Computed values

According to DFT-HSE06, the Ge/Si0.25Ge0.75(001) heterojunction with an interfacial Ge or Si atom replaced by Zn (1.59×10¹⁴ cm⁻²) (remark: the alloy is an ordered stand-in) has an energy at the Si site in bulk Si0.25Ge0.75 relative to the main interface site of 0.15 eV, a relative energy when substituting for Ge in the first Ge atomic layer (main interface site = 0) of 0.02 eV, an energy at the substitutional site in the second Ge atomic layer relative to the main interface site of 0.00 eV and a relative energy E_rel on an interior Ge lattice site (main interface site taken as zero) of -0.05 eV.